Simulation summary

rhombohedral Sr2NiGa (R3m, no. 160) by r²SCAN+rVV10 -> exfoliation energy 43.4 meV Å⁻², E_exf per atom 167 meV per atom, monolayer DOS at E_F 0.90 per eV per atom, work function W of the 2D sheet 2.84 eV, M_tot (monolayer) 0.39 μB per formula unit
Zn2P2Se6 (R-3) by r²SCAN+rVV10 -> exfoliation energy 17.1 meV Å⁻², E_exf per atom 58 meV per atom, ionization potential (IP) of the isolated layer 5.80 eV, E_vac − E_CBM (monolayer) 3.91 eV
triclinic Pd(AsF6)2 (P-1, no. 2) by r²SCAN+rVV10 -> exfoliation energy 14.9 meV Å⁻², E_exf per atom 23 meV per atom, ionization potential (IP) of the isolated layer 10.00 eV, E_vac − E_CBM (monolayer) 7.52 eV
hexagonal PbI2 (P63mc, no. 186) by r²SCAN+rVV10 -> exfoliation energy 11.3 meV Å⁻², E_exf per atom 68 meV per atom, ionization potential (IP) of the isolated layer 6.62 eV
monoclinic MgSnI4 (C2/m, no. 12) by r²SCAN+rVV10 -> exfoliation energy 11.5 meV Å⁻², E_exf per atom 63 meV per atom, ionization potential (IP) of the isolated layer 5.76 eV
monoclinic ZrSnS4 (C2/m, no. 12) by r²SCAN+rVV10 -> exfoliation energy 16.5 meV Å⁻², E_exf per atom 65 meV per atom, ionization potential (IP) of the isolated layer 6.93 eV
LiTl2CuS2 (Ibam) by r²SCAN+rVV10 -> exfoliation energy 26.0 meV Å⁻², E_exf per atom 65 meV per atom, ionization potential (IP) of the isolated layer 3.78 eV
trigonal InSiTe3 (P-31m, no. 162) by r²SCAN+rVV10 -> exfoliation energy 16.7 meV Å⁻², E_exf per atom 72 meV per atom, ionization potential (IP) of the isolated layer 5.51 eV
monoclinic NiIrTe4 (P2/m, no. 10) by r²SCAN+rVV10 -> exfoliation energy 40.9 meV Å⁻², E_exf per atom 181 meV per atom, monolayer DOS at E_F 0.47 per eV per atom, work function W of the 2D sheet 4.97 eV, monolayer thickness excluding van der Waals radii 2.92 Å
rhombohedral TaNSe (R-3m, no. 166) by r²SCAN+rVV10 -> exfoliation energy 20.7 meV Å⁻², E_exf per atom 36 meV per atom, ionization potential (IP) of the isolated layer 5.48 eV
monoclinic Ga2AlTe3 (C2/m, no. 12) by r²SCAN+rVV10 -> exfoliation energy 14.0 meV Å⁻², E_exf per atom 56 meV per atom, ionization potential (IP) of the isolated layer 5.26 eV, E_vac − E_CBM (monolayer) 3.36 eV
monoclinic Nb2Se3 (P21/m, no. 11) by r²SCAN+rVV10 -> exfoliation energy 24.2 meV Å⁻², E_exf per atom 82 meV per atom, exfoliation energy E_exf referenced to a more stable stacking sequence 33.6 meV Å⁻², monolayer DOS at E_F 0.30 per eV per atom, work function W of the 2D sheet 4.84 eV
triclinic CoTa2Se6 (P-1, no. 2) by r²SCAN+rVV10 -> exfoliation energy 20.7 meV Å⁻², E_exf per atom 72 meV per atom, monolayer DOS at E_F 0.19 per eV per atom, valence–conduction band overlap in the monolayer 0.57 eV, work function W of the 2D sheet 5.35 eV
monoclinic CoPdTe4 (C2/m, no. 12) by r²SCAN+rVV10 -> exfoliation energy 36.4 meV Å⁻², E_exf per atom 162 meV per atom, exfoliation energy E_exf referenced to a more stable stacking sequence 36.7 meV Å⁻², monolayer DOS at E_F 0.28 per eV per atom, work function W of the 2D sheet 5.07 eV
orthorhombic PbO (Aem2, no. 39) by r²SCAN+rVV10 -> exfoliation energy 22.7 meV Å⁻², E_exf per atom 70 meV per atom, ionization potential (IP) of the isolated layer 5.09 eV
monoclinic Th(C2O4)2·2H2O (C2/c, no. 15) by r²SCAN+rVV10 -> exfoliation energy 30.1 meV Å⁻², E_exf per atom 66 meV per atom, rigid-layer exfoliation energy 42.6 meV Å⁻², ionization potential (IP) of the isolated layer 6.79 eV